r2SCAN meta-GGA run on monoclinic La6Co3Ge [P21/m, No. 11] finished: shortest La–Co bond length = 2.57 angstrom, shortest La–Ge bond length = 3.08 angstrom
r2SCAN meta-GGA run on monoclinic Mg6In5Ge [P2/m, No. 10] finished: shortest Mg–Ge bond length = 3.04 angstrom, shortest Mg–In bond length = 3.07 angstrom
r2SCAN+rVV10 run on monoclinic Sb3Br2F16 [C2/c, No. 15] finished: shortest Sb–F bond length = 1.86 angstrom, minimum Br–Br interatomic distance = 2.21 angstrom
r2SCAN meta-GGA run on orthorhombic Ca4Au3Ga [Pmm2, No. 25] finished: shortest Au–Ga bond length = 2.74 angstrom, minimum Au–Au interatomic distance = 2.88 angstrom, shortest Ca–Au bond length = 3.06 angstrom
r2SCAN meta-GGA run on Sr3Rh3As2 [Pnma] finished: shortest Rh–As bond length = 2.46 angstrom, shortest Sr–Rh bond length = 2.85 angstrom
r2SCAN meta-GGA run on monoclinic Na3NpO4(O2) [P21/c, No. 14] finished: minimum O–O interatomic distance = 1.47 angstrom, shortest Np–O bond length = 1.88 angstrom, shortest Na–O bond length = 2.32 angstrom
r2SCAN meta-GGA run on monoclinic Sc6NS2 [P21/c, No. 14] finished: shortest Sc–N bond length = 2.21 angstrom, shortest Sc–S bond length = 2.57 angstrom
r2SCAN+rVV10 run on tetragonal BeSO4·4H2O [I-4c2, No. 120] finished: shortest H–O bond length = 0.99 angstrom, shortest S–O bond length = 1.48 angstrom, shortest Be–O bond length = 1.61 angstrom